DFT results

Task: estimate the HSE06 result for BaZnP$_{2}$O$_{7}$ (barium zinc pyrophosphate) (space group P$\bar{1}$).
Answer: high-frequency relative permittivity 2.76, RI 1.66, birefringence 0.046, below-gap reflectance 0.062 and high-frequency polarizability α$_{∞}$ 12.7 Å³ per formula unit